r2SCAN+rVV10 gives fcc Pd(111)/fergusonite GdNbO4(010) a shortest interatomic distance across the interface of 2.14 Å and an interface dipole barrier of 0.821 eV.

r2SCAN+rVV10 gives double perovskite Ca3WO6(010)/rhombohedral BiAlO3(11-20) a shortest interatomic distance across the interface of 1.86 Å.

r2SCAN+rVV10 predicts that rhombohedral Zr3O(11-23)/zinc-blende ZnTe(100) has a shortest interatomic distance across the interface of 2.68 Å and an interface dipole barrier of 0.0865 eV.

r2SCAN+rVV10 gives rhombohedral CaCO3(10-14)/trigonal SiO2(10-10) a shortest interatomic distance across the interface of 1.66 Å.

r2SCAN+rVV10 predicts that orthorhombic Zr3AlN(010)/hexagonal CaIn2P2(0001) has a shortest interatomic distance across the interface of 2.80 Å and an interface dipole barrier of -0.526 eV.

r2SCAN+rVV10 predicts that tetragonal TiAl(110)/rhombohedral TlErS2(0001) has a shortest interatomic distance across the interface of 2.78 Å and an interface dipole barrier of 0.693 eV.

r2SCAN+rVV10 gives tetragonal SrO2(001)/rhombohedral LaAlO3(01-12) a shortest interatomic distance across the interface of 2.44 Å.

r2SCAN+rVV10 predicts that hexagonal TiB2(10-12)/stannite Cu2CdGeTe4(001) has a shortest interatomic distance across the interface of 2.07 Å and an interface dipole barrier of -1.20 eV.

r2SCAN+rVV10 predicts that TiSi2(010) (Cmcm)/tetragonal Zr3GeO8(001) has a shortest interatomic distance across the interface of 1.95 Å and an interface dipole barrier of -0.0593 eV.

r2SCAN+rVV10 predicts that tetragonal Co2B(110)/trigonal HfS2(0001) has a shortest interatomic distance across the interface of 2.21 Å and an interface dipole barrier of -0.447 eV.

r2SCAN+rVV10 gives trigonal CaZn2P2(0001)/SiO2(001) (P41212) a shortest interatomic distance across the interface of 1.85 Å.

r2SCAN+rVV10 gives orthorhombic YSi(001)/orthorhombic AlGaN2(010) [wurtzite (10-10)] a shortest interatomic distance across the interface of 2.27 Å and an interface dipole barrier of -1.21 eV.

r2SCAN+rVV10 predicts that B2 TbMg(110)/tetragonal PbTiO3(100) has a shortest interatomic distance across the interface of 2.01 Å and an interface dipole barrier of 0.0619 eV.

r2SCAN+rVV10 gives R-3m LiPb(10-11) on P21/c LaVO4(001) a shortest interatomic distance across the interface of 1.88 Å and an interface dipole barrier of -1.21 eV.

r2SCAN+rVV10 gives bcc Na(110)/α-V2C(110) a shortest interatomic distance across the interface of 2.56 Å.

r2SCAN+rVV10 gives Fm-3m Al(110) on P-4m2 AlInAs2(100) [zincblende (110)], fit 3 a shortest interatomic distance across the interface of 2.45 Å and an interface dipole barrier of -0.457 eV.

r2SCAN+rVV10 gives fcc Au(111)/tetragonal BaO2(001) a shortest interatomic distance across the interface of 2.72 Å and an interface dipole barrier of 1.05 eV.

r2SCAN+rVV10 gives hexagonal TaSi2(0001)/trigonal HfSe2(0001) a shortest interatomic distance across the interface of 2.74 Å and an interface dipole barrier of -0.646 eV.

r2SCAN+rVV10 gives Cmcm ScGe(010) on P3m1 CuScS2(11-20) a shortest interatomic distance across the interface of 2.56 Å and an interface dipole barrier of -1.16 eV.

r2SCAN+rVV10 gives cubic TiRu(110)/tetragonal Si3Ge(112) [diamond structure (110)] a shortest interatomic distance across the interface of 2.42 Å and an interface dipole barrier of -0.340 eV.

r2SCAN+rVV10 gives tetragonal CuMnAs(100)/trigonal MgCl2(0001) a shortest interatomic distance across the interface of 3.07 Å and an interface dipole barrier of 0.748 eV.

r2SCAN+rVV10 predicts that bcc K(110)/cubic Y2O3(110) has a shortest interatomic distance across the interface of 2.58 Å and an interface dipole barrier of 0.821 eV.

r2SCAN+rVV10 predicts that tetragonal TaO2(100)/SiO2(101) (I-42d) has a shortest interatomic distance across the interface of 1.64 Å.

r2SCAN+rVV10 gives delafossite PtCoO2(0001)/cubic ZnGa2O4(111), fit 3 a shortest interatomic distance across the interface of 2.08 Å and an interface dipole barrier of 2.94 eV.